Computed values

| formula | space group | system | theory | result |
|---|---|---|---|---|
| Tl<sub>2</sub>Li<sub>5</sub> | R-3m | - | r²SCAN | energy below which phonons contribute half of the electrical resistivity at 77 K 5.4 meV |
| RhFe<sub>3</sub>Zn<sub>2</sub>O<sub>8</sub> | R-3m | - | r2SCAN+U | single-axis rms displacement u<sub>rms</sub> (Zn, 298 K) 0.074 Å; single-axis rms displacement u<sub>rms</sub> (Fe, 298 K) 0.069 Å; single-axis rms displacement u<sub>rms</sub> (Rh, 298 K) 0.055 Å; single-axis rms displacement u<sub>rms</sub> (O, 298 K) 0.071 Å |
| eta-carbide Cr<sub>3</sub>Nb<sub>3</sub>C | - | at T = 600 K | r²SCAN | Λ<sub>median</sub> of heat-carrying phonons 57 nm; median group velocity v<sub>g</sub> of the heat carriers 3.7 km s⁻¹; median phonon scattering time for heat-carrying modes 12 ps |
| YGd<sub>7</sub>O<sub>12</sub> | I2<sub>1</sub>2<sub>1</sub>2<sub>1</sub> | - | r2SCAN and HSE06 | piezoelectric stress coefficient e<sub>33</sub> maximized over crystal orientation 0.00 C m⁻²; largest longitudinal piezoelectric charge coefficient 0.0 pC/N; largest shear piezoelectric modulus d 0.1 pC/N; absolute value of the hydrostatic piezoelectric charge coefficient 0.0 pC/N; highest longitudinal piezoelectric coefficient g 0.0 mV m/N; largest squared electromechanical coupling coefficient for thickness vibration 0.0 % |